Crystal	System	Theory	Remark	Result
initially clean Au(111) after adsorption of 1.1 F atoms per nm²	reaction HF(g) → F(surface) + 1/2 H2(g), A = 0.87 nm² per surface cell	RPBE//r2SCAN+rVV10	r2SCAN+rVV10 missed its lab check	ΔE<sub>r</sub> averaged over coverage from 0 to this value 1.33 eV
Ge(110), with one H on each top Ge atom, after adsorbing 17.7 O per nm²	reaction H2O(g) → O(surface) + H2(g), 1.36 nm² cell	r2SCAN+rVV10	this method missed its lab check on metals; a rebuilt layer, which a real surface needn't reach	ΔE<sub>r</sub> averaged over coverage from 0 to this value -0.27 eV
tetragonal SrTiO<sub>3</sub>(001) with SrO termination, initially bare, after exchange of 2.5 O/nm², each for 2 F	reaction O(surface) + 2 HF(g) → 2 F(surface) + H2O(g), A = 1.21 nm² per surface cell	r2SCAN+rVV10	not checked against measurements	ΔE<sub>r</sub> averaged over coverage from 0 to this value -2.64 eV; ΔE<sub>r</sub> averaged over the coverage interval starting at 0.8 nm⁻² and ending at this coverage -2.59 eV
initially clean Rh(111) after adsorption of 12.1 F atoms per nm²	reaction 1/2 F2(g) → F(surface), A = 0.75 nm² per surface cell	r2SCAN+rVV10	this method missed its lab check; a rebuilt layer, which a real surface needn't reach; r2SCAN+rVV10's magnetism here may be an artefact	ΔE<sub>r</sub> averaged over coverage from 0 to this value -2.59 eV; ΔE<sub>r</sub> averaged over the coverage interval starting at 8.0 nm⁻² and ending at this coverage -2.33 eV
initially bare GaN(10-10), after replacing 2 N by 3 O at 6.1 places per nm²	reaction 2 N(surface) + 3 H2O(g) → 3 O(surface) + 2 NH3(g), A = 0.99 nm² per surface cell	r2SCAN+rVV10	not checked against measurements	ΔE<sub>r</sub> averaged over coverage from 0 to this value -2.94 eV; ΔE<sub>r</sub> averaged over the coverage interval starting at 4.1 nm⁻² and ending at this coverage -2.79 eV
initially clean Ir(100) after adsorption of 3.4 O atoms per nm²	reaction O(g) → O(surface), A = 1.18 nm² per surface cell	rev-vdW-DF2//r2SCAN+rVV10	r2SCAN+rVV10 missed its lab check	ΔE<sub>r</sub> averaged over coverage from 0 to this value -5.19 eV
Si(111), with one OH on each top Si atom, after replacing 7.8 OH per nm² by F	reaction OH(surface) + HF(g) → F(surface) + H2O(g), 1.15 nm² cell	rev-vdW-DF2//r2SCAN+rVV10	r2SCAN+rVV10 missed its lab check on metals	ΔE<sub>r</sub> averaged over coverage from 0 to this value -0.27 eV; ΔE<sub>r</sub> averaged over the coverage interval starting at 5.2 nm⁻² and ending at this coverage -0.24 eV
initially bare rutile TiO2(110), after replacing 3.5 O per nm² by S	reaction O(surface) + H2S(g) → S(surface) + H2O(g), A = 1.15 nm² per surface cell	RPBE//r2SCAN+rVV10	not checked against measurements; sensitive to the slab's thickness	ΔE<sub>r</sub> averaged over coverage from 0 to this value 0.79 eV; ΔE<sub>r</sub> averaged over the coverage interval starting at 2.6 nm⁻² and ending at this coverage 0.66 eV
initially clean Cu<sub>2</sub>O(111) with 2.4 adsorbed HCl molecules per nm²	reaction HCl(g) → HCl(surface, split or whole), A = 1.24 nm² per surface cell	(RPA+rSE)@PBEsol//r2SCAN+rVV10	not checked against measurements; a rebuilt layer, which a real surface needn't reach	ΔE<sub>r</sub> averaged over coverage from 0 to this value -2.19 eV
initially clean Ru(10-10) after adsorption of 13.1 S atoms per nm²	reaction S(g) → S(surface), A = 0.92 nm² per surface cell	RPBE//r2SCAN+rVV10	r2SCAN+rVV10 missed its lab check; a rebuilt layer, which a real surface needn't reach; r2SCAN+rVV10's magnetism here may be an artefact	ΔE<sub>r</sub> averaged over coverage from 0 to this value -4.16 eV
asymmetric-dimer Si<sub>0.5</sub>Ge<sub>0.5</sub>(100)-p(2×2) dosed from the pristine state to 9.8 adsorbed Cl per nm²	reaction Cl(g) → Cl(surface), A = 1.23 nm² per surface cell	rev-vdW-DF2//r2SCAN+rVV10	r2SCAN+rVV10 missed its lab check on metals; a rebuilt layer, which a real surface needn't reach; one random arrangement of the alloy	ΔE<sub>r</sub> averaged over coverage from 0 to this value -3.46 eV
initially clean, unterminated 4H-SiC(11-20) after adsorbing 3.7 nm⁻² of Cl	reaction HCl(g) → Cl(surface) + 1/2 H2(g), A = 1.07 nm² per surface cell	HSE06//r2SCAN+rVV10	r2SCAN+rVV10 missed its lab check on metals	ΔE<sub>r</sub> averaged over coverage from 0 to this value -1.13 eV
diamond(111), with one H on each top C atom, after replacing 13.7 H per nm² by Cl	reaction H(surface) + 1/2 Cl2(g) → Cl(surface) + 1/2 H2(g), 0.88 nm² cell	HSE06//r2SCAN+rVV10	r2SCAN+rVV10 missed its lab check on metals; this coverage is unstable against its neighbours, or a lower structure was missed	ΔE<sub>r</sub> averaged over coverage from 0 to this value 1.47 eV
ZrN (100) surface, bare before adsorption, with 4.8 × 10¹⁴ Br atoms/cm² adsorbed	reaction HBr(g) → Br(surface) + 1/2 H2(g), A = 0.84 nm² per surface cell	rev-vdW-DF2//r2SCAN+rVV10	not checked against measurements	ΔE<sub>r</sub> averaged over coverage from 0 to this value -2.16 eV
initially clean Ag(111) after adsorption of 4.6 S atoms per nm²	reaction H2S(g) → S(surface) + H2(g), A = 0.86 nm² per surface cell	r2SCAN+rVV10	this method missed its lab check; a rebuilt layer, which a real surface needn't reach	ΔE<sub>r</sub> averaged over coverage from 0 to this value -0.57 eV
initially bare Nb(110), after adsorbing 26.1 F per nm²	reaction HF(g) → F(surface) + 1/2 H2(g), 0.92 nm² cell	RPBE//r2SCAN+rVV10	r2SCAN+rVV10 missed its lab check; a rebuilt layer, which a real surface needn't reach	ΔE<sub>r</sub> averaged over coverage from 0 to this value -1.15 eV
initially bare α-Al2O3(1-102), after replacing 1.6 O per nm² by 2 Br each	reaction O(surface) + 2 HBr(g) → 2 Br(surface) + H2O(g), 1.22 nm² cell	r2SCAN+rVV10	not checked against measurements; a rebuilt layer, which a real surface needn't reach	ΔE<sub>r</sub> averaged over coverage from 0 to this value -1.30 eV; ΔE<sub>r</sub> averaged over the coverage interval starting at 0.8 nm⁻² and ending at this coverage -1.45 eV
rearranged form of bare C54-TiSi<sub>2</sub>(001), after adsorbing 30.6 F per nm²	reaction F(g) → F(surface), A = 1.57 nm² per surface cell	RPBE//r2SCAN+rVV10	not checked against measurements; a rebuilt layer, which a real surface needn't reach	ΔE<sub>r</sub> averaged over coverage from 0 to this value -4.65 eV
AlN(0001) with a 3:4 F:top-layer Al ratio, after substitution of 4.0 N nm⁻² by 3 F apiece	reaction N(surface) + 3/2 F2(g) → 3 F(surface) + 1/2 N2(g), A = 1.00 nm² per surface cell	rev-vdW-DF2//r2SCAN+rVV10	not checked against measurements; a rebuilt layer, which a real surface needn't reach; the polar slab has an unscreened field	ΔE<sub>r</sub> averaged over coverage from 0 to this value -11.36 eV
initially bare MgO(100), after replacing 5.7 O per nm² by 2 Br each	reaction O(surface) + 2 HBr(g) → 2 Br(surface) + H2O(g), A = 1.41 nm² per surface cell	r2SCAN+rVV10	not checked against measurements; a rebuilt layer, which a real surface needn't reach	ΔE<sub>r</sub> averaged over the coverage interval starting at 2.8 nm⁻² and ending at this coverage -0.77 eV
rearranged, initially bare monoclinic ZrO<sub>2</sub>(001) surface in which 2.8 O atoms per nm² have each been replaced by 2 Cl	reaction O(surface) + 2 HCl(g) → 2 Cl(surface) + H2O(g), A = 1.07 nm² per surface cell	HSE06//r2SCAN+rVV10	not checked against measurements; a rebuilt layer, which a real surface needn't reach	ΔE<sub>r</sub> averaged over coverage from 0 to this value -1.61 eV; ΔE<sub>r</sub> averaged over the coverage interval starting at 0.9 nm⁻² and ending at this coverage -1.13 eV